Crystal & Symmetry & Case & Method & Remark & Result \\
\hline
3C-SiC & - & Co incorporated on the Si sublattice ($\mathrm{Co_{Si}}$), 3C polytype, charge -1, spin 2, about D2d symmetry, nucleus: Si with 4 C at 1.88 to 1.89 Å, 6.16 Å from the atom with the most spin, mean of 4 alike & DD-PBE0 on HSE06 geometries & - & spin-up minus spin-down electron count in the atom's Voronoi cell 0.002 electrons \\
zinc-blende SiGe & F-43m & Sn on Ge's site next to a vacancy of Si, an ordered alloy, charge +1, spin 1/2, about Cs symmetry, nucleus: Sn with 3 Si at 2.68 to 2.71 Å, part of the defect, 3.21 Å from the atom with the most spin & HSE06 & sensitive to the k-mesh & spin-up minus spin-down electron count in the atom's Voronoi cell -0.009 electrons; PAW-sphere s spin population of the atom -0.005 electrons; spin-up minus spin-down p occupation in the atom's PAW sphere -0.023 electrons; N$_d$↑ − N$_d$↓ in the atom's PAW sphere 0.015 electrons \\
diamond-cubic Ge & #227 & Bi-vacancy complex ($\mathrm{Bi_{Ge}}$–$\mathrm{V_{Ge}}$), at the measured lattice, charge -2, spin 1/2, about Cs symmetry, nucleus: Ge with 4 Ge at 2.45 to 2.46 Å, 4.24 Å from the atom with the most spin, mean of 2 alike & PBEsol on HSE06 geometries & probably depends on the cell's size; sensitive to the k-mesh & spin-up minus spin-down electron count in the atom's Voronoi cell 0.016 electrons \\
rutile (TiO$_2$) & - & Cr incorporated on the Ti sublattice ($\mathrm{Cr_{Ti}}$), charge -1, spin 3/2, about D2h symmetry, nucleus: Ti with 6 O at 1.89 to 2.00 Å, 2.91 Å from the atom with the most spin, mean of 2 alike & HSE06 & - & spin-up minus spin-down electron count in the atom's Voronoi cell 0.008 electrons; PAW-sphere s spin population of the atom 0.001 electrons; N$_d$↑ − N$_d$↓ in the atom's PAW sphere 0.007 electrons \\
monoclinic HfO2 & P21/c & Sn on Hf's site next to Ti on Hf's site, charge +1, spin 1/2, about C1 symmetry, nucleus: Ti with 7 O at 1.89 to 2.24 Å, part of the defect, 2.06 Å from the atom with the most spin & r2SCAN on HSE06 geometries & - & spin-up minus spin-down electron count in the atom's Voronoi cell -0.035 electrons \\
hexagonal La$_2$O$_3$ & - & defect pair of F incorporated on the O sublattice and Zr incorporated on the La sublattice ($\mathrm{F_{O}}$–$\mathrm{Zr_{La}}$), charge +1, spin 1/2, on the O site with 6 La at a mean 2.73 Å, about C1 symmetry, nucleus: Zr with 5 O at 2.06 to 2.16 Å, part of the defect and with the most spin & r2SCAN on HSE06 geometries & - & spin-up minus spin-down electron count in the atom's Voronoi cell 0.294 electrons \\
alpha-quartz GeO$_2$ & #152 & defect pair of N incorporated on the O sublattice and Y incorporated on the Ge sublattice ($\mathrm{N_{O}}$–$\mathrm{Y_{Ge}}$), charge 0, spin 1, about C1 symmetry, nucleus: Y with 5 O at 2.04 to 2.84 Å and 1 N at 2.56 Å, part of the defect, 2.56 Å from the atom with the most spin & r2SCAN on HSE06 geometries & - & spin-up minus spin-down electron count in the atom's Voronoi cell -0.007 electrons \\
tetragonal HfSiO$_4$ & #141 & defect pair of F incorporated on the O sublattice and H in an interstitial position ($\mathrm{F_{O}}$–$\mathrm{H_{i}}$), charge -1, spin 1/2, about C1 symmetry, nucleus: Si with 4 O at 1.62 to 1.63 Å, 2.98 Å from the atom with the most spin & HSE06 & this charge is never the stable one & spin-up minus spin-down electron count in the atom's Voronoi cell 0.002 electrons; PAW-sphere s spin population of the atom 0.001 electrons; N$_d$↑ − N$_d$↓ in the atom's PAW sphere 0.001 electrons \\
monoclinic ZrO$_2$ & - & Rh incorporated on the Zr sublattice ($\mathrm{Rh_{Zr}}$), charge 0, spin 1/2, about C1 symmetry, nucleus: Zr with 7 O at 2.06 to 2.28 Å, 3.41 Å from the atom with the most spin & HSE06 & - & spin-up minus spin-down electron count in the atom's Voronoi cell 0.001 electrons; PAW-sphere s spin population of the atom 0.001 electrons; N$_d$↑ − N$_d$↓ in the atom's PAW sphere 0.001 electrons \\
β-Ga2O3 & C2/m & Li on Ga's site next to Zr on Ga's site, charge 0, spin 1/2, on the Ga site with 4 O at a mean 1.84 Å and the Ga site with 6 O at a mean 2.00 Å, about C1 symmetry, nucleus: Ga with 4 O at 1.83 to 1.86 Å, 3.28 Å from the atom with the most spin & r2SCAN on HSE06 geometries & - & spin-up minus spin-down electron count in the atom's Voronoi cell -0.002 electrons \\
zincblende GaAs & - & defect pair of O incorporated on the As sublattice and Sn incorporated on the Ga sublattice ($\mathrm{O_{As}}$–$\mathrm{Sn_{Ga}}$), charge +1, spin 1/2, about C3v symmetry, nucleus: Ga with 4 As at 2.44 to 2.47 Å, 4.15 Å from the atom with the most spin, mean of 3 alike & r2SCAN on HSE06 geometries & this charge is never the stable one & spin-up minus spin-down electron count in the atom's Voronoi cell 0.021 electrons \\
beta-Si$_3$N$_4$ & - & Os incorporated on the Si sublattice ($\mathrm{Os_{Si}}$), charge +2, spin 1, about Cs symmetry, nucleus: Si with 4 N at 1.71 to 1.76 Å, 3.02 Å from the atom with the most spin, mean of 2 alike & DD-PBE0 on HSE06 geometries & the ground state is unsure & spin-up minus spin-down electron count in the atom's Voronoi cell 0.011 electrons \\